Simulation summary

amorphous InGaZnO₄ generated with a cooling rate of 270 K/ps, Ga atom (with a share of the trapped electrons; neighbours O at 1.89, 1.92, 2.09 and 2.28 Å; nearest metal In at 3.01 Å; 1.72 Å from the defect) at an O vacancy (charge 0; the missing O was bonded to 2 In and 1 Ga; nearest metals Ga at 1.7 Å, In at 2.0 Å, In at 2.5 Å, Zn at 2.9 Å and In at 3.0 Å); r²SCAN ΔSCF (remark: not checked against measurements; a learned potential made the glass); Ga 2p chemical shift in binding energy, referenced to the average of all Ga sites in the defect-free film -0.18 eV